Simulation summary

| compound | system | method | remark | result |
|---|---|---|---|---|
| uncovered (0001) face of ruthenium | surface Ru atom (bonded to 9 Ru, and to W of the adsorbate; 0.1 Å above the adsorbate-free surface's top heavy atom) beside reacted WCl5 (split into Cl3W (on Ru) and 2 × Cl (on Ru)), areal coverage of 0.99 per square nanometer | r²SCAN on r²SCAN+rVV10 geometries | other products may be lower | Bader charge of Ru (ground state) -0.16 e; Bader charge of Ru (with the core hole, counting its charge) -0.46 e |
| one Ru atom on a substrate-free 1H-MoTe2 single layer with an isolated Te vacancy in the upper atomic plane of Te | relaxed adsorption geometry, approach from above | r²SCAN+rVV10 | - | Bader charge of Ru -0.32 e; Hirshfeld moment of Ru 0.00 μB; net spin moment 0 μB; shortest Ru-Mo distance 2.33 Å; shortest Ru-Te distance 2.84 Å |
| bare RuAl (110) substrate | surface Ru atom (bonded to 2 H, 6 Al and 4 Ru, and to B of the adsorbate; 0.2 Å above the adsorbate-free surface's top heavy atom) beside reacted B2H6 (split into B2H4 (on Ru) and 2 × H (on Ru)), areal coverage of 1.00 per square nanometer | r²SCAN on r²SCAN+rVV10 geometries | other products may be lower | Bader charge of Ru (ground state) -1.35 e; Bader charge of Ru (with the core hole, counting its charge) -1.31 e |
| an extra Ru atom in amorphous Zn2SiO4 | charge -1, mean over cells' lowest sites | DFT (r2SCAN) | a learned potential made the glass; charge or spin leaves the guest in some cells | Bader charge of Ru 0.32 e; net spin moment 1 μB |